Calculated properties

Crystal & Space group & System & Theory & Remark & Result \\
\hline
gaseous methylaluminium (AlMe) & - & Al atom (bonded to C), free gas-phase molecule & r²SCAN on r²SCAN+rVV10 geometries & - & ground-state q$_{Bader}$(Al) 0.78 e; Bader atomic charge q(Al) in the core-hole final state, hole charge counted 1.41 e \\
MoF$_{6}$ adsorbed on chlorinated m-HfO$_{2}$($\bar{1}$11) (2.3 nm⁻² terminal Cl, 6.9 nm⁻² bridging Cl) & - & undissociated, 0.76 molecules/nm² & r²SCAN+rVV10 & - & total Bader charge summed over the adsorbate atoms, net of nuclear charge -0.03 e; vacuum level shift ΔE$_{vac}$ due to adsorption -0.08 eV \\
Ag(001)/P4mm-PbZr$_{0.5}$Ti$_{0.5}$O$_{3}$(001)/Ag(001) junction in short circuit & - & 17 cation planes thick, ending in PbO, ordered alloy, fcc Ag strained to fit the film, single domain & r²SCAN+rVV10 & not checked against measurements & minimum in-plane principal strain applied to the electrode to match the film (positive for tension) -2.4 %; higher principal epitaxial strain of the electrode on the film (tensile positive) -2.4 % \\
Li$_{2}$MgIn & Fm$\bar{3}$m & after r2SCAN structural relaxation & HSE & - & ballistic-limit conductance per cross-sectional area, current crossing the (001) plane 0.621 ×10¹⁵ S/m²; ballistic-limit conductance per cross-sectional area, current crossing the (110) plane 0.644 ×10¹⁵ S/m²; ballistic-limit conductance per cross-sectional area, current crossing the (111) plane 0.668 ×10¹⁵ S/m² \\
the gas-phase dissociation GaMe2(NHtBu)⁻ → GaMe(NHtBu)⁻ + CH3 & - & - & ωB97M-V//ωB97X-D3(BJ) & not checked against measurements; the ion is at best metastable & fragmentation energy at 0 K 1.76 eV \\
InCl3 adsorbed on bare Mo(110) & - & coverage 0.89 per nm², reacted: split into In (on Mo) and 3 × Cl (on Mo), 3 In-Cl bonds opened & rev-vdW-DF2 & - & shortest In-Mo bond length between adsorbate and surface 2.83 Å \\
BN (boron nitride) & F$\bar{4}$3m & (111) nanotwin three interplanar spacings thick, for the pair of interfaces, repeat distance 50 Å & HSE06 on r²SCAN geometries & not checked against measurements & calculated energy gap E$_{g}$ of the pristine crystal (no fault) 5.789 eV \\
gas-phase dissociative ionization e⁻ + AlH2(iPr) → AlH2⁺ + iPr + 2 e⁻ & - & - & ωB97M-V//ωB97X-D3(BJ) & not checked against measurements & reaction threshold energy from thermochemistry at 0 K 10.05 eV \\
As dangling bond (backed by three Ga) near the interface of HfO$_{2}$ on GaAs(110) & - & lower GaAs (110) face against HfO$_{2}$, interface 2, 1.1 Å into GaAs & r²SCAN & one site in one model; shallow levels aren't counted & q (E$_{VBM}$ ≤ E$_{F}$ ≤ E$_{CBM}$, GaAs) -1 e \\
amorphous In-Zn oxide (In:Zn = 1:3) & - & Zn atom (bonded to 4 O at 1.93 to 2.06 Å), defect-free, quenched sample 3 & HSE06 on r²SCAN geometries & such values missed their lab check; a learned potential made the glass & C_Q(⁶⁷Zn) -14.7 MHz \\
amorphous SiO$_{2}$ surface at a coverage of 4.1 OH per nm² & - & C atom (in a molecule with no bond to the surface; bonded to 3 H and O; one of 3 alike) of intact adsorbed SiPh(OMe)3, adsorbed at an areal density of 0.69/nm² & HSE06 ΔSCF on r²SCAN+rVV10 geometries & its lab check passed, but had no case like this; one small patch, and a learned potential made the glass; the surface is metastable, as it has a lower form & C 1s core ionization energy (relative to the vacuum level of the surface with no adsorbate, calibrated using one experimental peak) 292.23 eV \\
aqueous [PdCl2(H2O)2] & - & square planar, singlet & B3LYP-D4/C-PCM with no outer waters & - & highest harmonic vibrational frequency 3781 1/cm \\
amorphous InGaZnO$_{4}$ (a-InGaZnO$_{4}$) & - & O atom (bonded to 2 In and 1 Ga at 1.87 to 2.24 Å), sample 3, generated by quenching, no defect introduced & r²SCAN with semicore states & such values missed their lab check; a learned potential made the glass & ¹⁷O quadrupole coupling C_Q (eQV_zz/h) 5.89 MHz \\
the reaction cyclo[CCCH2CH2CCH(O)CH2CH2]* → cyclo[CCCH2CH2CH(O)CCHCH2]* + H* on Ir(211) & - & - & RPBE//rev-vdW-DF2 & not checked against measurements & energy change of the surface reaction, each species adsorbed on its own -0.56 eV \\
zinc blende GaN with Li on 8.33% of the cation sites and Nb on 8.33% of the cation sites & - & stress-free, one quasi-random Ga40Li4Nb4N48 cell & LDA & not checked against measurements & ΔE vs. wurtzite (B4) -21.5 meV per formula unit \\
amorphous Ga$_{2}$O$_{3}$ (a-Ga$_{2}$O$_{3}$) & - & O atom (neighbours Ga at 1.85 Å (which has 4 O), Ga at 1.85 Å (4 O), Ga at 2.25 Å (5 O)), melt-quench model no. 1, without defects, 1 eV smearing, energy calibration from the experimental ZnO peak position & r²SCAN with half a core hole & not checked against measurements; a learned potential made the glass & O K-edge absorption cross section at the 1st of 3 peaks 0.98 Mb; O K-edge XAS intensity at the top of peak 2 of 3 (as a cross section) 1.16 Mb; absolute height of the 3rd of 3 oxygen K-edge absorption peaks 0.42 Mb \\
Al-doped rutile TiO$_{2}$ with 2 Al replacing Ti and 1 O vacancy per 8 formula units & - & most stable configuration found, (100)-oriented film, -1% in-plane biaxial strain, P1 symmetry, axes of the ideal rutile cell & r²SCAN+rVV10 & not checked against measurements & length of lattice vector a 4.588 Å; cell parameter along the b axis 4.489 Å; unit cell parameter c 2.924 Å; volume per f.u. 30.10 Å³; max. cell-angle deviation from 90° 1.7 degrees \\
4H-SiC & P63mc & interstitial Fe, 4H polytype, charge +1, spin 3/2, about C3v symmetry, nucleus: Fe with 6 C at 2.08 to 2.37 Å and 6 Si at 2.15 to 2.48 Å, part of the defect and with the most spin & DD-PBE0 on HSE06 geometries & - & ∫(ρ↑ − ρ↓) dV over the atom's Voronoi cell 2.505 electrons \\
gaseous Mo(EtCp)⁻ & - & septet, anion of: (ethylcyclopentadienyl)molybdenum & ωB97X-D3(BJ) & - & smallest molybdenum–carbon internuclear separation (central atom to ligand) 2.565 Å; center-to-ligand d$_{max}$(Mo–C) 2.572 Å \\
reaction Ni(acac)2* → Ni(acac)* + acac* on Ni/Si-terminated NiSi(111) precovered with 1.3 acac per nm² & - & 1.54 nm² cell, acac: acetylacetonate & RPBE//rev-vdW-DF2 & the saddle has no imaginary mode on a rigid slab; it binds differently on the clean surface; DFT didn't follow the whole path; the clean surface's value is doubtful & TS energy shift, covered minus clean surface, gas-referenced 0.74 eV \\
Cu & Fm-3m & cleavage through a sheet of Pt on Cu sites in the (111) plane, 4.52 Pt per nm² or 1 per 4 primitive cells of the plane, neutral cell, cut between atomic planes 2.06 Å apart & r²SCAN & - & traction at a rigid opening displacement of 0.25 Å 19.3 GPa; traction at a rigid opening displacement of 0.45 Å 22.3 GPa; traction at a rigid opening displacement of 0.65 Å 21.0 GPa; traction at a rigid opening displacement of 0.9 Å 17.2 GPa; traction at a rigid opening displacement of 1.4 Å 9.92 GPa; traction at a rigid opening displacement of 2.2 Å 3.64 GPa \\
a 5-atom Rh cluster on bare cubic TaN(100), distorted & - & - & GGA-PBEsol & a soft, vacancy-free slab, unlike the real crystal; the same calculation in r2SCAN+rVV10 missed its lab check; reactions weren't searched for, so a lower one may exist & energy difference E(surface bonds broken) − E(lowest intact form) -0.52 eV \\
the reaction RhH(PF3)* → RhH* + PF3* on Rh(111) & - & - & optB88-vdW//rev-vdW-DF2 & this method puts whole depositions too far uphill; a ligand is bound by another atom than usual & energy change of the surface reaction, each species adsorbed on its own 0.07 eV \\
Si-terminated IrSi(011) slab with Ti substituted at one Si site 2.7 Å below the surface & - & lattice constants ordered b < a < c & rev-vdW-DF2 & - & signed vertical distance of Ti above the clean slab's top atoms -2.41 Å; off-site relaxation distance of titanium 0.27 Å; d$_{min}$(Ti–Ir) 2.40 Å; d$_{min}$(Ti–Si) 2.87 Å; Ti Bader charge 1.45 e; maximum relaxation distance of any host atom 0.39 Å \\
alpha-aluminum oxide & R$\bar{3}$c & averaged over crystallographic directions & HSE06 (partly with r²SCAN force constants) + Boltzmann transport (3- and 4-phonon and isotope scattering) & not checked against measurements & lattice thermal conductivity (T = 300 K, boundary mean free path Λ$_{b}$ = 20 nm) 12.9 W/(m K); lattice thermal conductivity (T = 300 K, boundary mean free path Λ$_{b}$ = 100 nm) 21.7 W/(m K); lattice thermal conductivity (T = 300 K, boundary mean free path Λ$_{b}$ = 1000 nm) 31.8 W/(m K) \\
single Pt atom adsorbed on Pt(110) & - & - & GGA-PBEsol & - & nearest-neighbor Pt distance at the saddle point of the minimum-barrier hop 2.47 Å; height above the topmost atom of the clean surface at the saddle point of the lowest-barrier hop 1.34 Å; atoms-in-molecules (AIM) charge at the saddle point of the minimum-barrier hop -0.06 e; abs(m$_{s}$) of the adatom from Hirshfeld partitioning, saddle point of the lowest-barrier hop 0.00 Bohr magnetons \\
Ti$_{5}$Si$_{3}$ (pentatitanium trisilicide) & P6$_{3}$/mcm & Ni-for-Ti substitution, most favorable crystallographically distinct site, rich conditions limited only by the pure elements or spontaneous vacancies, no other intermetallics or compounds included & optB86b-vdW on r²SCAN geometries & not checked against measurements; a lower electronic state may exist & heat of solution of bulk nickel at the Ti-rich limit 0.92 eV; heat of solution of bulk nickel at the Si-rich limit -0.32 eV \\
non-crystalline Hf$_{2}$Si$_{2}$O$_{5}$N$_{2}$ & - & reaction Si-N + HF → Si-F + H-N of one molecule with one Si-N bond, one representative 1.7 Å bond, attacked Si coordinated by 2 O and 2 N, leaving N by 3 Si at 122° and 123° to that bond & r²SCAN+rVV10 & a learned potential made the glass; other bonds change too & zero-point shift in the energy of the molecular precursor state at the bond (free gas and empty glass as reference) 0.06 eV \\
HfO2/nitrided SiO2 on Si(001) & - & Si atom (bonded to 1 H at 1.48 Å, 1 O at 1.66 Å and 2 Si at 2.35 to 2.36 Å; 0.4 Å into the Si from the Si/SiO2 interface at the channel's upper face) in a stack & HSE & one small model of the interface & q$_{IAO}$(Si) in the ground state 0.70 e \\
β-Si3N4(0001) with 6.0 OH and 6.0 NH per nm², carrying the product of O-H* + Ru(EtCp)2 → O-Ru(EtCp)* + EtCpH & - & reaction Ru(EtCp)* + H2 → RuH* + EtCpH, A = 1.50 nm² per cell & r²SCAN+rVV10 & not checked against measurements; a structure isn't fully relaxed; the slab has a lower form & reaction energy from the separated reactants to the separated products 3.61 eV; gaseous product desorption energy 3.52 eV \\
amorphous In-Ga oxide (In:Ga = 1:5) & - & O atom (bonded to 1 In and 2 Ga; 2.92 Å from the defect) at an O vacancy (charge 0; the missing O was bonded to 3 Ga; nearest metals Ga at 1.5 Å, Ga at 1.6 Å, Ga at 2.3 Å, In at 3.1 Å and Ga at 3.4 Å) & r²SCAN & not checked against measurements; a learned potential made the glass; with the core hole its sign may differ & O 1s XPS binding energy shift (initial-state approximation) referenced to the mean of all O sites in the defect-free film -0.48 eV; change in the atom's initial-state O 1s binding energy on introducing the defect 0.10 eV \\
the gas-phase reaction GeMe3(OH) → GeMe3 + OH & - & - & a collision-limit estimate on PBE0-D3(BJ) & not checked against measurements & upper limit of log10 k∞ (k∞ in s⁻¹) at 200 °C -29.8; upper limit of log10 k∞ (k∞ in s⁻¹) at 300 °C -21.6; upper limit of log10 k∞ (k∞ in s⁻¹) at 400 °C -15.8 \\